Calculated properties

At the anisotropic Eliashberg theory in r2SCAN level, Er$_5$BS$_4$ [I4/m, tetragonal] shows a superconducting transition temperature from anisotropic Eliashberg theory in r2SCAN, including any correction for spin-orbit coupling of 0.0 K.

According to r2SCAN+rVV10, a (210)-oriented surface of barite (barium sulfate) has an ionization potential (IP) of 7.20 eV.

According to r²SCAN, Sr3Cu2Ge3 [Cmcm] has an electrical resistivity at 300 K of 87.2 μΩ·cm.

According to Boltzmann equation in r2SCAN, Ga$_2$CuAsTe$_2$ [I-4m2, tetragonal] has an off-diagonal fraction κ$_{OD}$/κ$_L$ at 300 K (BTE, r2SCAN) of 0.49 %, a max-to-min anisotropy ratio of the phonon thermal conductivity at 300 K from r²SCAN BTE calculations of 1.68, a 300 K lattice thermal conductivity (LTC) in the lowest-κ direction from r2SCAN Boltzmann transport calculations of 9.09 W/m·K, a mean relative phonon linewidth at 300 K (BTE, r2SCAN) of 0.73 % and an isotropic average of the lattice thermal conductivity at 300 K at the r2SCAN level of 13.18 W/m·K.

According to HSE, Gd$_2$GeO$_5$ [P2$_1$/c, monoclinic] has a calculated E$_g$ of 5.63 eV.

At the BSE on r2SCAN level, ordered Mg$_{0.75}$Zn$_{0.25}$O [Pmn2$_1$, orthorhombic] shows an oxygen K-edge XANES linear dichroic signal of 0.70 Mb and a BSE core-exciton binding energy of the first O K-edge peak of -2.0 eV.

According to r²SCAN, BiNiHf [Pmma, orthorhombic] has a cell volume per atom of 22.4 Å3/atom.

According to r²SCAN, TlSc<sub>4</sub>N<sub>3</sub> [#194] has a heat of formation of -1.74 eV per atom.

According to ensemble Monte Carlo (on r2SCAN's valleys corrected by HSE06), Ga$_2$Sr$_3$O$_6$ [I4/mmm, tetragonal] has an electron mobility parallel to the electric field (Monte Carlo) of 100 cm²/Vs, an average carrier energy for electrons under a 20 kV/cm applied field of 0.040 eV, a mean electron velocity over the first 50 nm of travel (E = 20 kV/cm) of 0.18 10⁷ cm/s and an electron drift velocity at 20 kV/cm of 0.19 10⁷ cm/s.

According to linear response in r2SCAN, Ir$_3$PrB$_2$ [P6/mmm, hexagonal] has an EPC constant λ of 0.77.

According to the Boltzmann equation for a metal (r2SCAN, scaled by Ziman's formula, with PBEsol's spin-orbit correction), η-Hf$_3$N$_2$ has a Ziman resistivity ρ$_e$-ph at T = 77 K (r²SCAN plus SOC correction, if any) of 3.88 μΩ·cm.

According to r²SCAN, AlCu$_3$S$_4$ [I-42m, tetragonal] has a heat of formation of -0.63 eV per atom.